Compound & Space group & Functional & Result \\
\hline
MgAg3ZnAl & #63 & r2SCAN & dNN(Ag–Zn) 2.73 angstrom; dNN(Ag–Al) 2.75 angstrom; dNN(Mg–Ag) 2.86 angstrom \\
CoRhAsO6 & P-31c & r2SCAN+U & dNN(As–O) 1.84 angstrom; dNN(Rh–O) 1.95 angstrom; dNN(Co–O) 2.09 angstrom \\
C8H28Cl8N4O2Sn & #2 & r2SCAN+rVV10 & dNN(H–O) 0.97 angstrom; dNN(N–H) 1.03 angstrom; dNN(H–C) 1.09 angstrom; dNN(H–Cl) 2.07 angstrom; dNN(Sn–Cl) 2.45 angstrom \\
Ca4C3S & #160 & r2SCAN+rVV10 & nearest-neighbour C–C distance 1.33 angstrom; dNN(Ca–C) 2.32 angstrom; dNN(Ca–S) 2.81 angstrom \\
TiZnBi & #139 & r2SCAN & dNN(Ti–Zn) 2.77 angstrom; dNN(Zn–Bi) 2.95 angstrom \\
CsAg2I2Br & #11 & r2SCAN+rVV10 & dNN(Ag–Br) 2.74 angstrom; dNN(Ag–I) 2.80 angstrom; dNN(Cs–Br) 3.60 angstrom \\
K2PtH6 & #225 & r2SCAN & dNN(Pt–H) 1.64 angstrom; dNN(K–H) 2.89 angstrom \\
Ti3Pd4In & #51 & r2SCAN & dNN(Ti–Pd) 2.71 angstrom; dNN(Pd–In) 2.81 angstrom \\
Ti4W2Ge5 & #72 & r2SCAN & dNN(Ti–Ge) 2.47 angstrom; dNN(W–Ge) 2.59 angstrom; nearest-neighbour Ge–Ge distance 2.60 angstrom \\
La2Au3InAl4 & P-4m2 & r2SCAN & dNN(Au–Al) 2.50 angstrom; dNN(In–Al) 2.72 angstrom; dNN(La–Al) 3.36 angstrom \\
Ca6Mg2P & #225 & r2SCAN & dNN(Ca–P) 2.75 angstrom; dNN(Ca–Mg) 3.84 angstrom \\
Y8As4PSe3 & #166 & r2SCAN & dNN(Y–As) 2.85 angstrom; dNN(Y–P) 2.86 angstrom; dNN(Y–Se) 2.93 angstrom \\
Sc3TiAs4 & Cmmm & r2SCAN & dNN(Ti–As) 2.64 angstrom; dNN(Sc–As) 2.69 angstrom \\
Cs3Cr2O8H & #12 & r2SCAN & dNN(O–H) 1.21 angstrom; dNN(Cr–O) 1.62 angstrom; dNN(Cs–O) 3.09 angstrom \\
Sr3Ta2O8 & C2/c & r2SCAN & dNN(Ta–O) 1.88 angstrom; dNN(Sr–O) 2.38 angstrom \\
Co2PdRhSe6 & #146 & r2SCAN & dNN(Co–Se) 2.38 angstrom; dNN(Rh–Se) 2.46 angstrom; dNN(Pd–Se) 2.52 angstrom \\
CaAg2Sn2 & #12 & r2SCAN & dNN(Ag–Sn) 2.77 angstrom; nearest-neighbour Sn–Sn distance 2.77 angstrom; dNN(Ca–Sn) 3.48 angstrom \\
MgPt2Ga & P4/mmm & r2SCAN & dNN(Mg–Pt) 2.72 angstrom; dNN(Pt–Ga) 2.72 angstrom \\
SrZnIn3 & #107 & r2SCAN & dNN(Zn–In) 2.62 angstrom; dNN(Sr–Zn) 3.52 angstrom \\
Ni3B7O13I & #219 & r2SCAN+U & dNN(B–O) 1.43 angstrom; dNN(Ni–O) 2.03 angstrom; dNN(Ni–I) 3.01 angstrom \\
Mg6In5Ga & C2/m & r2SCAN & dNN(Mg–Ga) 2.99 angstrom; dNN(Mg–In) 3.02 angstrom \\
CsNaAgBr3 & #11 & r2SCAN+rVV10 & dNN(Ag–Br) 2.66 angstrom; dNN(Na–Br) 2.87 angstrom; dNN(Cs–Br) 3.50 angstrom \\
AgCoPaO4 & Imma & r2SCAN+U & dNN(Co–O) 2.10 angstrom; dNN(Pa–O) 2.14 angstrom; dNN(Ag–O) 2.29 angstrom \\
HoZnIn & #194 & r2SCAN & dNN(Zn–In) 2.66 angstrom; dNN(Ho–Zn) 3.21 angstrom \\
BaSr5Au3 & #10 & r2SCAN & dNN(Sr–Au) 3.12 angstrom; dNN(Ba–Au) 3.25 angstrom \\
Mg2NiSi & #194 & r2SCAN & dNN(Ni–Si) 2.36 angstrom; dNN(Mg–Ni) 2.74 angstrom \\
Rb2AgF5 & #123 & r2SCAN & dNN(Ag–F) 2.05 angstrom; dNN(Rb–F) 3.01 angstrom \\
SrPtCuAl5 & Imm2 & r2SCAN & dNN(Cu–Al) 2.34 angstrom; dNN(Pt–Al) 2.41 angstrom; dNN(Sr–Cu) 3.24 angstrom \\
Ba2CdNpO6 & P21/c & r2SCAN+U & dNN(Np–O) 2.06 angstrom; dNN(Cd–O) 2.29 angstrom; dNN(Ba–O) 2.71 angstrom \\
Na2PuAgSb2 & Pmc21 & r2SCAN+rVV10 & dNN(Ag–Sb) 2.79 angstrom; dNN(Na–Sb) 3.03 angstrom; dNN(Pu–Sb) 3.11 angstrom \\
C14H8N4S2 & P21/c & r2SCAN+rVV10 & dNN(C–H) 1.08 angstrom; dNN(C–N) 1.33 angstrom; nearest-neighbour C–C distance 1.38 angstrom; dNN(C–S) 1.72 angstrom \\
Mn2RhSi & #119 & r2SCAN & nearest-neighbour Mn–Mn distance 2.62 angstrom; dNN(Mn–Rh) 2.62 angstrom; dNN(Mn–Si) 2.62 angstrom \\